pristine Cu(111), reaction Ru(EtCp)2 → C14H17Ru* + H* (by C-H scission; Ru(EtCp)2 = bis(ethylcyclopentadienyl)ruthenium) at a full inhibitor layer of 1,2-ethanedithiol (bound by ethanedithiol → C2H5S2* + ½ H2; 6.1 per nm²), 1.48 nm² cell, gas at 10 Pa | transition-state theory on r2SCAN+rVV10 (remark: not checked against measurements; a surface atom is drawn up, over an unknown barrier; from a constrained structure, not a true saddle; with estimated vibrations) | lg(A/s⁻¹) for the forward reaction of the adsorbed reactant, T = 250 °C 13.9 | log10(k/s⁻¹) from the adsorbed state at 250 °C -13.0
pristine W(110), reaction AlMe3 → AlMe2* + Me* (AlMe3 = trimethylaluminium) at a full inhibitor layer of aniline (bound by aniline → C6H6N* + ½ H2; 2.7 per nm²), 1.48 nm² cell, gas at 10 Pa | transition-state theory on r2SCAN+rVV10 (remark: not checked against measurements; from a constrained structure, not a true saddle; the top is only an upper limit; the top may be a constrained point on the way into the layer; with estimated vibrations) | lg(A/s⁻¹) for the forward reaction of the adsorbed reactant, T = 250 °C 13.1
clean TiN(100) surface, reaction Ru(tmm)(CO)3 → Ru(tmm)(CO)2* + CO* (Ru(tmm)(CO)3 = tricarbonyl(trimethylenemethane)ruthenium) at a full inhibitor layer of 1,2-ethanedithiol (bound by ethanedithiol → C2H5S2* + ½ H2; 3.4 per nm²), less one molecule per cell,, 1.78 nm² cell, gas at 10 Pa | transition-state theory on r2SCAN+rVV10 (remark: not checked against measurements; from a constrained structure, not a true saddle; its electronic state is in doubt; the reference layer relaxed to a lower form; the top may be a constrained point on the way into the layer; with estimated vibrations) | lg(A/s⁻¹) for the forward reaction of the adsorbed reactant, T = 250 °C 13.1 | log10(k/s⁻¹) from the adsorbed state at 250 °C 1.1
OH-terminated amorphous HfO₂ (6.7 OH nm⁻²), reaction O-H* + HfCl4 → O-HfCl3* + HCl at a full inhibitor layer of butanoic acid (bound by nPrCOOH + OH* → C4H7O2* + H2O; 5.0 per nm²), 1.19 nm² cell, gas at 10 Pa | transition-state theory on r2SCAN+rVV10 (remark: not checked against measurements; a lower path may exist; from a constrained structure, not a true saddle; one patch of a glass that a learned potential made; with estimated vibrations) | lg(A/s⁻¹) for the forward reaction of the adsorbed reactant, T = 250 °C 11.4 | log10(k/s⁻¹) from the adsorbed state at 250 °C -16.7